| Formula | Symmetry | System | Method | Calculated energy band gap [eV] | measured |
|---|---|---|---|---|---|
| ordered SnS1.5Se0.5 | #31 | - | HISS+SOC | 1.86 | - |
| zinc-blende CdS | F-43m | +0.5% biaxial strain in the (110) plane | HSE06 hybrid DFT | 1.86 | unstrained CdS (sphalerite, F-43m): band gap 2.42 eV (298 K) |
| TiGeO4 | I-4m2 | - | MS2 | 2.95 | - |
| Y2PdAg | #123 | +2% biaxial strain in the (110) plane | HSE06 hybrid DFT | 0.00 | - |